crystal  space group  theory  remark  heat of formation [eV/atom]
ordered InBr$_{0.25}$Cl$_{0.25}$I$_{0.5}$  Cm, #8  LAK  doubtful: it includes the strain energy of another functional's geometry  -0.9